DFT results

compound & case & method & remark & result \\
\hline
anatase-phase TiO$_{2}$ & (100) film at -0.5% biaxial strain, space group Imma, the ideal anatase cell's axes & DFT (PBEsol) & the same calculation in r2SCAN+rVV10 missed its lab check; r2SCAN+rVV10 missed a lab check of how strain shifts anatase's soft mode & polar soft-mode frequency ω$_{SM}$ along a 215 cm⁻¹; wavenumber of the soft transverse optical phonon polarised along b 237 cm⁻¹; soft-mode frequency along the c axis 331 cm⁻¹; soft-mode dielectric strength normalised to the sum over all polar phonons (E ∥ a) 0.84; relative contribution of the soft mode to the lattice dielectric constant along b 0.78; fractional soft-mode contribution to ε$_{ion}$ along c 1 \\
perovskite-phase BaSnO$_{3}$ & (001) layer biaxially strained by +1%, P4/mmm space group, pseudocubic a axis no longer than b & PBEsol on r2SCAN+rVV10 geometries & not checked against measurements & mean Ba Born charge Z* parallel to a 2.77 e; mean barium dynamical effective charge along the b axis 2.77 e; average Born effective charge of Ba along the c axis 2.78 e; mean Sn Born charge Z* parallel to a 4.47 e; mean tin dynamical effective charge along the b axis 4.47 e; average Born effective charge of Sn along the c axis 4.43 e \\
CH3N adsorbed on Ru(10-11) & - & rev-vdW-DF2 & - & minimum adsorbate–surface N–Ru distance 2.02 Å; C–H bond distance in the adsorbate 1.10 Å; C–N bond distance in the adsorbate 1.46 Å \\
dimerized Si(100)-(2×1) with one terminal Si-F bond per dimer atom & etch step (*Si)2(*SiF)SiF + H2O(g) → (*Si)2(*SiF)Si(OH) + HF(g) (H2O replacing F), simulation cell of 1.18 nm² & RPBE//r2SCAN+rVV10 & not checked against measurements & ΔE$_{ads}$ prior to reaction (< 0 when bound) -0.07 eV; overall reaction energy (isolated reactants to isolated products) 0.34 eV; energy of reaction from infinitely separated reactants to surface-bound products prior to desorption 0.24 eV; desorption energy of the gas-phase product 0.10 eV \\
a-InGaZnO$_{4}$ (low density, 4.75 g/cc) & O atom (bonded to 2 Ga and 1 Zn; 2.79 Å from the defect) at an O vacancy holding one H (charge -1; as H on metal; the missing O was bonded to 1 In, 1 Ga and 1 Zn; nearest metals Zn at 1.6 Å, Ga at 2.0 Å, In at 2.5 Å, Ga at 3.2 Å and Zn at 3.7 Å) & HSE06 on r2SCAN geometries & such values missed their lab check; a learned potential made the glass; metals trap two of the electrons, and in HSE06 such forms are almost never as stable as charge +1 & nuclear quadrupole coupling constant C_Q of ¹⁷O 5.07 MHz \\
H-covered 4H-SiC(000-1) surface with steps one bilayer high & reaction NH2(g) + H* → NH3(g) (abstraction by a radical) at a surface Si atom at a step's edge, A = 2.62 nm² per surface cell & HSE06-D3(BJ)//r2SCAN+rVV10 & not checked against measurements & adsorption energy of the reactant before it reacts (negative values mean binding) -0.22 eV; reaction energy ΔE, separated reactants → separated products -0.93 eV; E$_{rxn}$ with the gaseous product still adsorbed, relative to the separated reactants -1.20 eV; desorption energy of the gaseous product 0.27 eV \\
dissociation of WCl$_{2}$Br$_{2}$ into WCl$_{2}$Br and Br in the gas phase & - & B2GP-PLYP-D3(BJ)//ωB97X-D3(BJ) & not checked against measurements & D_0 3.40 eV \\
Y_Zr–V_O pair at the 180° domain wall lying in the (010) plane of the polar o-phase (Pca2₁) of ZrO$_{2}$ & no sign change of the tetragonal X$_{2}$⁻ mode, polar layers in register, net charge +1, defect at fractional positions (0, 0, 0) and (-0.25, -0.25, -0.25) of the nonpolar parent, O site with CN = 3, wall area 54 Å² per defect, wall migration by the shift-inside path (O stays in its cation tetrahedron) & PBEsol on r2SCAN+rVV10 geometries & not checked against measurements; the defect's form is only metastable; the wall slides freely from some places; only estimated from the clean wall's barrier; uncorrected for its images' field, which can attract the wall & overall activation energy for the domain wall to cross the defect, easier direction 1.220 eV; E$_{a}$ for domain-wall motion past the defect (overall, hard direction) 1.267 eV \\
HCOOH* dissociation into HCO* and OH* on F-precovered Ir(111) (11.6 F/nm²) & in-plane cell area 1.03 nm² & RPBE//rev-vdW-DF2 & - & activation energy (E$_{a}$) relative to the adsorbed reactant state 1.04 eV; E$_{a}$ of the reverse step, with the products adsorbed apart as the reference 0.41 eV; E$_{TS}$(covered) − E$_{TS}$(clean), both relative to the gas phase -0.39 eV \\
gas-phase dissociative ionization e⁻ + SiMe(NH2)2 → SiMe(NH2) + NH2⁺ + 2 e⁻ & - & ωB97M-V//ωB97X-D3(BJ) & not checked against measurements & 0 K thermochemical limit for the reaction 13.79 eV \\
monoclinic gallium sesquioxide & Sb$_{Ga}$, 0 charge state, on the gallium site with 6 oxygen neighbors between 1.94 and 2.07 Å & DFT (r2SCAN) & - & avg. Bader charge (2 Ga sites, 3.3 Å from defect center) 1.90 e; Bader effective charge of an individual Ga atom at a distance of 3.4 Å from the defect center 1.91 e \\
surface reaction Al(C$_{2}$H$_{5}$)$_{3}$Cl* + TiCl$_{3}$* → Al(C$_{2}$H$_{5}$)$_{2}$Cl* + Ti(C$_{2}$H$_{5}$)Cl$_{3}$* on the Al-terminated γ-TiAl(110) surface & - & harmonic transition-state theory on RPBE//rev-vdW-DF2 & may include the slab's own magnetism; the barrier may be too low, as DFT didn't follow the whole path & log10 k$_{fwd}$ (s⁻¹ per site, unit coverages) at 200 °C 5.0; log10 k$_{fwd}$ (s⁻¹ per site, unit coverages) at 300 °C 6.3; log10 k$_{fwd}$ (s⁻¹ per site, unit coverages) at 400 °C 7.3 \\